AgAl5Ni4 in P4/mmm / HSE03 / volume 12.7 Å³/atom